When Li on Mg's site in Mg4ZrN4 (P-1) (site 2i at 0.24 1.0 0.08) is calculated with DD-RSH-CAM (remark: further charges may be stable), the (0/1-) charge transition level above the VBM is 1.04 eV and the (0/1-) charge transition level below the CBM is 1.81 eV.